First-principles data

HISS run on Sn2Ge3Se2Te3 (R3m), (11-20) surface, 4.2 Å film finished: ionisation energy = 5.36 eV
r2SCAN meta-GGA run on Cd4ZnTe5 (cadmium zinc telluride) (I-4), (100) surface plane, 15.2 Å slab finished: ionisation energy = 5.37 eV
r²SCAN+D3(BJ) run on At2Br (C2), sheet, 2 layers finished: ionisation energy = 6.13 eV
DFT (PBEsol) run on Pb3CdSnTe5 (Cm), (010) surface, 9.0 Å film finished: ionisation energy = 4.79 eV
DFT (PBEsol) run on InGa4Sb5 (indium gallium antimonide) (Imm2), (100) surface plane, 6.6 Å slab finished: ionisation energy = 4.67 eV
r2SCAN meta-GGA run on Sr3Cd2P4 (C2/m), (010) surface, 8.6 Å film finished: ionisation energy = 3.23 eV
r²SCAN+D3(BJ)-ATM run on Na2 O6 Te1 Ti1(11-20) slab (R-3), 10.8 Å slab finished: ionisation energy = 7.10 eV
HSE06 hybrid DFT run on dicalcium manganate(010) slab (Pbam), 4.6 Å slab finished: ionisation energy = 5.19 eV